DFT results

PBEsol on HSE06 geometries gives the carbon-sulfur pair (C_O–S_O) in monoclinic HfO2 (space group P21/c) (charge +1, spin 1/2, on the O site with 3 Hf at a mean 2.08 Å and the O site with 3 Hf at a mean 2.08 Å, about C1 symmetry, nucleus: Hf with 6 O at 2.03 to 2.27 Å, 1 C at 2.25 Å and 1 S at 3.22 Å, 2.25 Å from the atom with the most spin) a local spin population from Voronoi analysis of 0.015 electrons.